DFT results

compound	space group	functional	result
Ba5HTe2F7	P1	r2SCAN+rVV10	density 5.20 g/cm³; energy above competing phases 108 meV/atom; cohesive energy 4.93 eV/atom
ordered VBr$_{2.5}$Cl$_{0.5}$	P1, #1	r2SCAN+U+rVV10	density 4.15 g/cm³; energy above competing phases 2 meV/atom